Computed values

r2SCAN+rVV10 gives adsorbed Cr(CO)6 on the NH-terminated TiN(111) surface, with NH groups occupying all of the next N positions (molecular adsorption, coverage 1.08 nm⁻²) (remark: not checked against measurements; an idealized termination) an adsorption energy (negative if bound) of -0.42 eV.
rev-vdW-DF2//r2SCAN+rVV10 predicts that atomic N adsorbed on α-cristobalite SiO2(101) with 4.9 single silanols per nm² (adsorbate loading of 0.61 per nm²) (remark: the same calculation in r2SCAN+rVV10 missed its lab check; at best metastable, as a reacted form is lower in r2SCAN+rVV10; a bond of the surface opens) has an adsorption energy (negative if bound) of -0.64 eV and an adsorption energy (against half a free N2 molecule) of 4.51 eV.
r2SCAN+rVV10 in VASP predicts that SiCl4 on H-terminated 4H-SiC(0001), all top-layer Si dangling bonds capped by H (molecular adsorption, coverage 1.02 nm⁻²) (remark: not checked against measurements) has an adsorption energy (negative if bound) of -0.30 eV.
rev-vdW-DF2//r2SCAN+rVV10 predicts that Ru(EtCp)2 adsorbed on bare amorphous InGaZnO4 (coverage 0.86 per nm², intact) (remark: not checked against measurements; one small patch, and a learned potential made the glass; a bond of the surface opens) has an adsorption energy (negative if bound) of -1.50 eV.
ωB97M-V//r2SCAN+rVV10 predicts that AsH3 adsorbate on a bare m-ZrO2(-111) slab (molecular adsorption, coverage 0.75 nm⁻²) (remark: not checked against measurements) has an adsorption energy (negative if bound) of -0.63 eV.
optB88-vdW//rev-vdW-DF2 predicts that SiBr4 adsorbed on Si-terminated ZrSi2(021) (axes c < a < b) (remark: the same calculation in rev-vdW-DF2 missed its lab check) has an adsorption energy (negative if bound) of -0.61 eV and a formation energy (against HBr(g), SiH4(g) and H2(g)) of -3.70 eV.
rev-vdW-DF2//r2SCAN+rVV10 predicts that N2 adsorbed on bare bixbyite Y2O3(111) (coverage 0.52 per nm², intact) has an adsorption energy (negative if bound) of -0.26 eV.
rev-vdW-DF2 predicts that Si(nPr)Cl3 adsorbed on Ru(0001), with a quarter layer of O in hcp hollows (2×2) (coverage 0.99 per nm², intact) (remark: not checked against measurements; at best metastable, as a reacted form is lower in r2SCAN+rVV10) has an adsorption energy (negative if bound) of -0.92 eV.